crystal, space group, functional, energy above the convex hull [meV per atom], crystal binding energy relative to isolated atoms [eV/atom], density [g/cm³], energy of formation including the spin-orbit interaction [eV/atom]
Tl2Se2O5, P1, r2SCAN, 0.0, 3.47, 5.85, -0.825